Li2PtH4 (space group I4/mmm) | GGA-PBE | maximum zone-centre phonon frequency ω_max of the modelled cell: 2078 cm^-1
rhombohedral InSe, freestanding sheet, 1 layer | PET-OMAD-S+D3(BJ) (machine-learned potential) | formation energy per atom: -0.32 eV per atom
InGaS3 (space group C2/m, No. 12) | GGA-PBEsol | volume: 21.4 Å3/atom
HfZrO4 (space group Pmmn), (100) surface, 5.4 Å film | HSE06@PBE | calculated band gap Eg: 4.32 eV
alpha-cristobalite GeO2 (space group P41212, No. 92), (001) surface plane, 14.4 Å film | GGA-PBEsol | E_vac − E_VBM: 8.07 eV
MgCdCl4 (space group C2/m, No. 12), freestanding sheet, 2 layers | HSE06@PBE | calculated band gap Eg: 5.45 eV
HfTiO4 (space group I-4m2), (100) surface, 3.9 Å film | SevenNet-l3i5 (machine-learned potential) | surface energy per unit area: 0.61 J/m2
MgZn2Te3, (100) film, about 11 Å thick ({110} on the underlying cubic axes), with Se for the outermost Te | PBE+D4 | E_vac − E_CBM: 3.81 eV
NiIn2 (space group I4/mcm), (101) surface, 10.5 Å film | GGA-PBE | nearest-neighbor distance averaged over all atoms: 2.646 angstrom | z_max − z_min of the slab's atomic positions: 9.189 angstrom | shortest interatomic distance: 2.580 angstrom
rutile TiO2 (space group P42/mnm), In substituting for Ti, 25% In | GGA-PBE (remark: doubtful: the moment doesn't fit the electron count, so bands are partly filled on this k-mesh) | calculated widest gap in the density of states around EF: 2.062 eV | calculated highest occupied to lowest unoccupied eigenvalue gap: 0.000 eV [expt.: undoped TiO2 (rutile, P42/mnm): band gap 3.0 eV (direct)]
2H-LaBr2 (space group P63/mmc, No. 194), freestanding sheet, 2 layers | DFT-LDA | work function Φ: 4.31 eV
ZrCrCN (space group P3m1, No. 156), (11-20) surface plane, 9.1 Å film | GGA-PBEsol | net magnetic moment μ: 0.12 μB/atom
hcp Ru (space group P63/mmc, No. 194), (0001) surface plane, 6.4 Å film | GGA-PBEsol | work function Φ: 5.11 eV [expt.: work function 5.52 eV (single crystal, (0001) face, photoemission)]
Hg3SeTe2 (space group P3m1, No. 156), (11-20) surface plane, 9.1 Å film | DFT-LDA (remark: doubtful: it includes the strain energy of another functional's geometry) | surface energy per unit area: 0.25 J/m2
L11 PtCu (space group R-3m), (10-10) surface, 3.9 Å film | GGA-PBE | surface energy per unit area: 1.73 J/m2
FeCoNi (space group P3m1, No. 156), (11-20) surface plane, 5.0 Å film | EAM (force field) | surface energy per unit area: 2.03 J/m2